First-principles data

* HfSiO4 in I41/amd, P on Si's site next to Ti on Hf's site, charge +1, atom: P with 4 O at 1.53 to 1.55 Å, part of the defect: HSE06 ΔSCF on r2SCAN geometries (remark: such values missed their lab check, which had only other elements) P 2p BE shift referenced to the phosphorus-on-silicon defect with charge +1 -0.21 eV
* zinc blende InP, phosphorus vacancy complexed with a nitrogen-on-phosphorus substitution (V_{P}–N_{P}), charge -1, atom: P with 4 In at 2.54 to 2.63 Å, 4.1 Å from the defect: PBEsol ΔSCF on r2SCAN geometries (remark: such values missed their lab check, which had only other elements; one k-point can split like atoms by about 0.3 eV) P 2p core-level shift relative to the perfect crystal -0.43 eV
* sinoite (Si2N2O), phosphorus-on-silicon substitution complexed with a phosphorus-on-silicon substitution (P_{Si}–P_{Si}), charge -2, atom: P with 3 N at 1.53 to 1.70 Å and 1 O at 1.60 Å, part of the defect: HSE06 ΔSCF on r2SCAN geometries (remark: such values missed their lab check, which had only other elements) P 2p BE shift referenced to the phosphorus-on-silicon defect with charge +1 -2.95 eV
* zinc blende GaP, phosphorus vacancy (V_{P}), charge -3, atom: P with 4 Ga at 2.32 to 2.42 Å, 3.9 Å from the defect: HSE06 ΔSCF on r2SCAN geometries (remark: such values missed their lab check, which had only other elements; metastable, as the same atoms form a lower defect; one k-point can split like atoms by about 0.3 eV) P 2p core-level shift relative to the perfect crystal -1.12 eV
* 4H-SiC in P63mc, phosphorus-on-silicon substitution complexed with a gallium-on-silicon substitution (P_{Si}–Ga_{Si}), 4H polytype, charge 0, on the Si site with 4 C at 1.89 to 1.90 Å and the Si site with 4 C at 1.88 to 1.89 Å, atom: P with 4 C at 1.78 to 1.83 Å, part of the defect: HSE06 ΔSCF on r2SCAN geometries (remark: such values missed their lab check, which had only other elements) P 2p BE shift referenced to the phosphorus-on-silicon defect with charge +1 -0.49 eV